| crystal | space group | case | functional | remark | result |
|---|---|---|---|---|---|
| monoclinic hafnium(IV) oxide | - | complex of Y on the Hf site and Al on the Hf site, charge -1, spin 1/2, about C1 symmetry, nucleus: Hf with 7 O at 2.03 to 2.28 Å, 3.71 Å from the atom with the most spin | HSE06 | this charge is never the stable one | ∫(ρ↑ − ρ↓) dV over the atom's Voronoi cell 0.000 electrons; d-projected spin magnetization within the atom's PAW sphere -0.001 electrons |
| lead zirconate titanate 50/50 | R3m, no. 160 | Pt at an interstitial site, μi = μi(pure element) for every species | r2SCAN with HSE06 band edges | a lower state may be missing; not checked against measurements | defect formation energy with EF halfway between the VBM and CBM 2.64 eV; favoured charge state with the Fermi energy at the middle of the band gap 2 e |
| elemental ruthenium | P6₃/mmc, no. 194 | B atom adsorption on the (0001) surface, unreconstructed, B-type step (close-packed, triangular microfacet) of vicinal (011̄9), terraces averaging 10.5 Å, steps alternating A and B, B at the step every 8.1 Å along it, bound to 1 Ru at the edge, 1 Ru in the terrace and 2 Ru at the foot of the step | PBEsol | - | vertical distance above the unrelaxed step edge -0.65 angstrom; lateral offset from the unrelaxed step edge toward the lower terrace 1.77 angstrom; minimum B-Ru distance 2.01 angstrom |
| silanol-terminated SiO₂(101) in the α-cristobalite structure, αOH = 4.9 OH/nm² (single silanols only) | - | reaction O-Cr(acac)2* + H2O → O-Cr(OH)(acac)* + Hacac (co-reactant's ligand exchange; following O-H* + Cr(acac)3 → O-Cr(acac)2* + Hacac; the grafted Cr is bonded to one O and one OH of the surface), 1.63 nm² surface cell | rev-vdW-DF2//r2SCAN+rVV10 | r2SCAN+rVV10 missed its lab check on barriers; a lower path may exist; the saddle may be that of another motion | activation energy from the adsorbed state 1.11 eV; TS energy vs. separated reactants 0.30 eV; reverse barrier from the adsorbed products 0.07 eV |
| zinc-blende GaAs | F-43m | Ga on As's site next to a vacancy of As, net spin 1 μB at charge 0 and 0 μB at charge -1, in a metastable form at charge -1 | r2SCAN | such barriers missed their lab check, and real ones can be far lower | classical activation energy for electron capture at charge 0, from the CC diagram 0.21 eV; electron capture barrier from Marcus theory (initial charge state 0) 0.23 eV; Marcus hole-capture barrier, q = -1 0.07 eV |
| Ni(cyclo[CCHCHCHCH])Cp adsorbed on Al-terminated Ni2Al3(10-11) | - | - | rev-vdW-DF2 | - | net QTAIM charge on the adsorbate -3.16 e; ΔΦ upon adsorption (1 adsorbate per 1.93 nm²) -0.08 eV; highest harmonic wavenumber of the adsorbate 3120 cm^-1 |
| α-AlF₃(011̄2) at the hexacoordinated surface site | - | reaction AlH* + F* + SiH4(g) → AlH2* + SiH3F(g) at a top Al atom (originally bonded to 6 F), 1.92 nm² surface cell | rev-vdW-DF2//r2SCAN+rVV10 | not checked against measurements | energy change on ligand uptake 1.03 eV |
| In-Ga-Zn oxide (amorphous, 10:1:1 metal atomic ratio) | - | O atom (bonded to 4 In at 2.14 to 2.31 Å), quenched sample no. 5, free of defects | HSE06 on r2SCAN geometries | such values missed their lab check; a learned potential made the glass | ¹⁷O quadrupolar coupling constant C_Q 2.82 MHz |
| cleavage of the Si-C bond of Si(OH)₃-CF₃ by water in aqueous solution, with Si(OH)₃-CF₃ as a cluster model of a low-k film as made or after a plasma | - | in neat water with 3 additional explicit waters, associative route | ωB97M-V/SMD//B3LYP-D4 | this method missed its lab check | overall free-energy barrier ΔG‡ (25 °C, largest climb from the reactants or any earlier minimum) 91.7 kJ/mol; log10 of the pseudo-first-order Eyring rate constant per bond in s⁻¹ at 25 °C in pure water -3.3 |
| sapphire (aluminum(III) oxide) | - | complex of Mg on the Al site and C on the Al site, charge +2, spin 1, about C1 symmetry, nucleus: O with 3 Al at 1.86 to 2.06 Å, 2.75 Å from the atom with the most spin | DD-PBE0 on HSE06 geometries | - | isotropic hyperfine interaction with the oxygen-17 nucleus -28.5 MHz; ¹⁷O anisotropic hfi parameter (A∥ − a)/2 -61.8 MHz; ¹⁷O nuclear quadrupole coupling e²Qq/h -13.1 MHz; ∫(ρ↑ − ρ↓) dV over the atom's Voronoi cell 0.795 electrons |
| otherwise H-terminated Ge(001)-(2×1) | - | reaction GeH3CH3(g) → GeH2CH3* + H* (dissociative adsorption) at the two atoms of one dimer (bare Ge and bare Ge), 2.56 nm² surface cell | transition-state theory on rev-vdW-DF2//r2SCAN+rVV10 | r2SCAN+rVV10 missed its lab check on barriers | log10 of the gas-surface reaction rate in s⁻¹ per free site at a reactant gas pressure of 1 Torr and 300 °C -0.5; log10 of the gas-surface reaction rate in s⁻¹ per free site at a reactant gas pressure of 1 Torr and 400 °C -0.2; log10 of the gas-surface reaction rate in s⁻¹ per free site at a reactant gas pressure of 1 Torr and 500 °C 0.1; log10 of the rate constant in s⁻¹ from the adsorbed state at 300 °C 6.6; log10 of the rate constant in s⁻¹ from the adsorbed state at 400 °C 7.5; log10 of the rate constant in s⁻¹ from the adsorbed state at 500 °C 8.1 |
| acid hydrolysis of the Si–F bond in Si(SiH₃)₃–F (a cluster model of halogen-etched silicon) by H₃O⁺ in aqueous solution | - | with 6 extra water molecules treated explicitly, 1 mol L⁻¹ etchant, direct pathway involving no adduct | ωB97M-V/SMD//B3LYP-D4 | this method missed its lab check; the change with temperature is unreliable; probably too high, as the hydronium must stay beside the bond | overall free-energy barrier ΔG‡ (80 °C, largest climb from the reactants or any earlier minimum) 67.5 kJ/mol; base-10 logarithm of the per-bond Eyring rate in s⁻¹ at 80 °C and an etchant concentration of 1 mol L⁻¹ 2.9; overall free-energy barrier ΔG‡ (160 °C, largest climb from the reactants or any earlier minimum) 81.2 kJ/mol; base-10 logarithm of the per-bond Eyring rate in s⁻¹ at 160 °C and an etchant concentration of 1 mol L⁻¹ 3.2 |